Computed values

rev-vdW-DF2 on r2SCAN+rVV10 geometries run on one Ga atom on free-standing monolayer 1H-MoSe2 with two Se vacancies, one in each face and as close as they can be (remark: the same calculation in r2SCAN+rVV10 missed its lab check) finished: binding energy (at its deepest site, against the free atom, positive if bound) = 2.29 eV, energy relative to the free atom (at the transition state for passing through) = 0.11 eV, energy relative to an adatom on the pristine sheet (at its deepest site) = -1.17 eV, energy relative to an adatom on the pristine sheet (at the transition state for passing through) = 1.23 eV
rev-vdW-DF2 on r2SCAN+rVV10 geometries run on one Re atom on free-standing monolayer 1H-MoS2 with a 21.8° tilt boundary of pentagons and heptagons, with Mo-Mo bonds (remark: the same calculation in r2SCAN+rVV10 missed its lab check; a second code binds it more weakly) finished: binding energy (at its deepest site, against the free atom, positive if bound) = 6.28 eV
RPBE on rescaled r2SCAN geometries run on copper in Fm3̄m, O-O pair (interstitial O), supercell: 108 sites, separation: 2.54 Å, shared host neighbors: 2, Cu neighbors of each O: 6 (remark: not checked against measurements) finished: binding energy (positive if they attract) = 0.274 eV
r2SCAN+rVV10 run on one Ti atom on free-standing monolayer 1H-WS2 with two neighbouring empty S columns (remark: this method missed its lab check) finished: binding energy (at its deepest site, against the free atom, positive if bound) = 5.11 eV, energy relative to the free atom (at the transition state for passing through) = -2.27 eV, energy relative to bulk Ti (at its deepest site) = -0.23 eV, energy relative to bulk Ti (at the transition state for passing through) = 2.61 eV, energy relative to an adatom on the pristine sheet (at its deepest site) = -3.23 eV, energy relative to an adatom on the pristine sheet (at the transition state for passing through) = -0.39 eV